1. Hf2CrMoN2 in Amm2: DFT-PBEsol calculated band gap 0.00 eV
2. AuAg$_4$Zn$_4$ in I4/mmm: DFT (LDA) calculated band gap 0.00 eV